First-principles data

Formula  Symmetry  System  Functional  Result
In2SnTe  I-42d  (211) surface  r2SCAN+rVV10  surface energy 0.51 J/m²
tetragonal Sn6Rh4Mn (0 0 1)  I-42m  -  r2SCAN  surface energy 1.22 J/m²
trigonal Ag2BaS2  P-3m1  -  AFQMC on cohesion (with the RPA's size correction)  cohesive energy by AFQMC 3.741 eV per atom; share of the cohesive energy that comes from correlation 41 %
tetragonal Nb4Sr4O11  P4/mmm  -  r2SCAN+DMFT at 600 K, paramagnetic  mass enhancement by DMFT 1.23; instantaneous local moment by DMFT 1.568 μB; paramagnet's gap by DMFT 0.0 eV
rhombohedral GaZnPS  R3m  -  HSE06  calculated band gap 2.78 eV
tetragonal TiMg2Y2  I4/mmm  -  PBEsol  density 3.72 g/cm³; energy above competing phases 122 meV/atom; states at Fermi level 0.62 per eV per atom
monoclinic As2Cl  C2/m  -  r2SCAN+rVV10  volume 25.8 Å³ per atom
rocksalt manganese monoxide  -  start: r²SCAN  spin-polarised G₀W₀@r2SCAN (with PBEsol+U's spin-orbit coupling added)  band gap by G0W0 from r2SCAN with spin-orbit coupling 2.84 eV; splitting of the conduction edge between the spins by G0W0 from r2SCAN with spin-orbit coupling 0.00 eV; margin from the conduction edge up to the lowest empty d level by G0W0 from r2SCAN with spin-orbit coupling 1.77 eV
monoclinic Zn2SrBa2P4  C2/m  -  LAK  density 4.44 g/cm³; energy above competing phases 12 meV/atom
orthorhombic CoZr4N2  Cmcm  -  r2SCAN  formation energy -1.25 eV per atom
rhombohedral BaGe7P12 (02-21)  R-3  -  r2SCAN  surface energy 0.72 J/m²
half-Heusler PtScSb  F-43m  -  r2SCAN+rVV10  shear modulus 62 GPa; Young's modulus 159 GPa
hexagonal Fe2Mn3Si3  P63/mcm  -  r2SCAN  density 6.15 g/cm³; energy above competing phases -14 meV/atom; cohesive energy 4.49 eV/atom; states at Fermi level 0.39 per eV per atom
cubic Ti2ZrH4  Fd-3m  -  PBEsol  volume 9.4 Å³ per atom
trigonal AlCaSiH  P3m1  -  r2SCAN  volume 17.4 Å³ per atom
orthorhombic ZnY2BaO5  Pnma  -  HSE06  calculated band gap 4.71 eV
orthorhombic InPd4As3  Imm2  -  r2SCAN  density 8.93 g/cm³; cohesive energy 3.81 eV/atom; states at Fermi level 0.372 per eV per atom
tetragonal Co2LaGe2  I4/mmm  -  r2SCAN  largest atomic moment 1.16 μB; magnetisation 0.00 T; size of the spin polarisation at Fermi level 0.00 %; lead of parallel spins over the best other order -26 meV per magnetic atom
LiNbO3-type magnesium metastannate  -  -  r2SCAN  shear modulus 98.9 GPa; Young's modulus 250 GPa
DyAl3  R-3m  -  r2SCAN  volume 19.2 Å³ per atom
rhombohedral InAlB2O6 (10-14)  R-3  -  r2SCAN  surface energy 0.96 J/m²
triclinic Mo3Cr2LiO12  P-1  -  r2SCAN+U  bulk modulus 76 GPa
half-Heusler BiRhZr  -  -  r2SCAN  volume 21.9 Å³ per atom
Li2SrSiSe4  I-42m  -  HSE06  calculated least direct gap 2.84 eV
RbTl2GeS3  C2/m  -  r2SCAN+rVV10  shear modulus 13 GPa; Young's modulus 32 GPa
cubic LiCs2SbCl6  Fm-3m  -  r2SCAN  net magnetic moment 0.00 μB per atom
antiperovskite SnBa3O  -  -  r2SCAN+rVV10  formation energy -1.67 eV per atom
delafossite copper indium oxide (01-12)  -  -  r2SCAN+rVV10  ionization potential 4.93 eV
orthorhombic BeHg2Te3  Imm2  -  r2SCAN  net magnetic moment 0.00 μB per atom
Mo2CoB2  Immm  (112) surface, no spin  r2SCAN  work function 4.88 eV
ZnCN2  I-42d  -  r2SCAN, quasi-harmonic to first order  thermal expansion along c at 300 K by r2SCAN -5.6 10⁻⁶/K
Sc3Ir2  P-3m1  -  r2SCAN  net magnetic moment 0.00 μB per atom